With PBEsol on r2SCAN geometries, we obtain for Al on Ti's site (0.9 Å outside the electrode's outer plane; nearest its centre are Al at 0.0 Å, O at 1.8 Å and O at 1.8 Å) in a stack of amorphous HfO₂ layer between (001)-oriented TiN electrodes with an additional 5.2 oxygen atoms per square nanometre (remark: atoms' shifts narrowly missed their lab check; one small model of the interface; the stack has a lower, rebuilt form; includes a wider rearrangement of the stack; atoms move off their sites) an initial-state O 1s BE shift due to the defect for the atom with the lower of 2 distinct values 1.8 Å from its center of -0.27 eV, an initial-state O 1s BE shift due to the defect for the atom with the higher of 2 distinct values 1.8 Å from its center of 0.12 eV, an initial-state N 1s BE shift due to the defect for the atom with the lower of 2 distinct values 1.9 Å from its center of -0.71 eV, an initial-state N 1s BE shift due to the defect for the atom with the higher of 2 distinct values 1.9 Å from its center of -0.56 eV, a defect-induced initial-state Hf 4f CLS of a single atom at 3.0 Å from the centre of the defect of 0.26 eV and a defect-induced chemical shift of the titanium 2p binding energy (initial state, one atom, 3rd highest value among 3 environments at 3.3 Å from the defect centre) of -0.08 eV. With B2GP-PLYP-D3(BJ)//ωB97X-D3(BJ), we obtain for the gas-phase dissociation GaCl(OEt) → GaCl + OEt (remark: not checked against measurements; a structure keeps a stray imaginary mode) a bond dissociation energy at 0 K of 1.54 eV. With r²SCAN, we obtain for an O atom (bonded to 2 In and 1 Ga; 2.50 Å from the defect) at interstitial H (charge -1; as H on metal; nearest metals In at 1.9 Å, In at 2.2 Å, Ga at 2.6 Å, Ga at 2.6 Å and Zn at 2.8 Å) in amorphous InGaZnO₄ (remark: not checked against measurements; a learned potential made the glass; usually not the lowest form at this charge; without the cell's charged background, about 0.2 eV higher per unit of positive charge; with the core hole its sign may differ) an initial-state O 1s core-level binding energy shift relative to the O average in the defect-free film of 0.43 eV and an initial-state O 1s core-level shift (CLS) from the same atom's binding energy in the pristine structure of -0.14 eV. Calculations on an AbbA CbA-stacked antiparallel heterobilayer of ZrS₂ on GaSe (stacking listed bottom to top, anions in uppercase, layers strained to a common in-plane lattice constant) with r2SCAN+rVV10 (remark: not checked against measurements) yield a highest valence-band energy minus the top-side vacuum energy, at 0.17 of the way from the Γ point to the K point of -6.065 eV, a VBM weight on layer 1 from the bottom of 90 %, a VBM weight on layer 2 from the bottom of 10 %, a M-point conduction-band minimum (CBM) measured from the upper-surface vacuum level of -5.250 eV, a fraction of the CBM state localized on layer 1 from the bottom of 1 % and a fraction of the CBM state localized on layer 2 from the bottom of 99 %.